Mg6GeO8 (Cmmm)
functional: HSE06
magnetization M: 0.00 Bohr magnetons per atom

Ta5IrGa2 (I4/mcm)
functional: r²SCAN
mass per unit volume: 15.20 g/cc
energy relative to competing phases: 124 meV atom⁻¹
cohesive energy E_c: 6.90 eV per atom
D(E_F): 0.76 per eV per atom

Ca3Cu12MgO16 (Fm-3, no. 202)
functional: HSE06
maximum local moment m_max: 0.68 μB
saturation magnetization: 0.00 T
ferromagnetic stabilization energy relative to the lowest competing magnetic order: -47 meV per magnetic atom

ZnBe3Te4 (I-42m, no. 121)
functional: DD-r²SCANH with spin-orbit coupling
computed E_g: 2.74 eV

NaTaW2N4 (R-3m)
functional: r²SCAN+rVV10
magnetization M: 0.00 Bohr magnetons per atom

PbNd6Ge2S14 (P3, no. 143)
functional: r²SCAN
enthalpy of formation: -1.72 eV per atom

InPaO3 (12-32) surface (R3m, no. 160)
functional: r²SCAN+rVV10
surface formation energy: 0.96 J/m2

MgGa2SnN4 (I-4), interstitial H
functional: r²SCAN
partial atomic volume of a single added H atom: 8.7 Å3
net cell magnetic moment change ΔM for one added H atom: 0.00 μB

Cs2ScTiO3N (P21/m, no. 11)
functional: r²SCAN+rVV10
enthalpy of formation: -2.52 eV per atom

TiBeCd7Si7As12P4 (P1, no. 1)
functional: B3LYP
enthalpy of formation: -0.23 eV per atom

LaWSbO6 (P21/c, no. 14)
functional: PBEsol
mass per unit volume: 6.90 g/cc
energy relative to competing phases: 73 meV atom⁻¹

MgPd2Pb2 (P-3m1, no. 164)
functional: r²SCAN
enthalpy of formation: -0.36 eV per atom

ordered In0.5Al0.5As (R3m, no. 160), neutral In vacancy
functional: r²SCAN
net magnetic moment of the vacancy supercell relative to the pristine supercell: 0.94 μB

Ba3RuO5 (P4/mmm, no. 123)
functional: r²SCAN
shear elastic modulus: 54 GPa
Young modulus: 140 GPa

Gd10Lu3Sc3O24 (R3, no. 146)
functional: r²SCAN
remark: the magnetic order is undecided
magnetization M: 0.35 Bohr magnetons per atom

Y14H3O14F11 (R3, no. 146)
functional: r²SCAN
enthalpy of formation: -3.84 eV per atom